First-principles data

At the r2SCAN+rVV10 level, Rb2CrAs2 (Ibam) shows a minimum chromium–arsenic bond distance d_min of 2.41 Å and a minimum rubidium–arsenic bond distance d_min of 3.49 Å.
According to r2SCAN+rVV10, Ga₃AlSe₄ (P6₃mc, No. 186) has an energy separation ΔE to the next valence band of 0.31 eV.
According to r2SCAN, La3Mg3Ir2Au (P-62m) has an imaginary part of the dielectric constant due to interband transitions at 3 eV of 13 and an imaginary part of the dielectric constant due to interband transitions at 5 eV of 6.7.
At the r2SCAN+rVV10 shifted to the HSE06 gap level, CsPbPuI₆ (P312, No. 149) shows a long-wavelength refractive index of 1.90, an ε_∞ of 3.61, a 589 nm refractive index of 1.96, a birefringence in the long-wavelength limit of 0.019, a birefringence (λ = 589 nm) of 0.025 and an Abbe number V_d of 22.
At the r2SCAN level, ScPdAgIn (F-43m, No. 216) shows a CIELAB lightness L* of 70, a CIELAB a* of 12, a yellowness (b*) of 11 and a C* value in CIELAB color space of 16.
According to r2SCAN, LaMgPd (P-62m, No. 189) has a CIELAB lightness L* of 81, a CIELAB a* of 1, a yellowness (b*) of 14 and a C* value in CIELAB color space of 14.
At the r2SCAN level, SrLaGe₄ (I-4m2, No. 119) shows a number of electrons in occupied 4p states per Ge atom of 2.9 and an occupied Ge 4p band center relative to the Fermi level of -3.37 eV.
According to HSE06, MnSbS2Cl (C2/m) has a calculated minimum direct energy gap of 2.44 eV and a calculated SOC-corrected band gap of 2.23 eV.
According to r2SCAN, mullite-type Bi₂Ga₂Al₂O₉ has a first-order pressure coefficient of the electronic gap of -23.0 meV/GPa, a calculated hydrostatic deformation potential of the gap (dE_g/dlnV) of 2.67 eV, a calculated dE_g^dir/d ln V of 2.67 eV and a bulk modulus under hydrostatic loading of 116 GPa.
According to r2SCAN+rVV10, Cs₂La₂US₆ (C2/m, No. 12) has a magnetization M of 0.00 Bohr magnetons per atom.
According to r2SCAN, NaBrF₆ (R-3, No. 148) has an average volume per atom of 14.5 Å^3/atom.
According to r2SCAN, Hf₃Ti₂Al₃ (P6₃/mcm, No. 193) has a N(E_F) of 0.86 per eV per atom.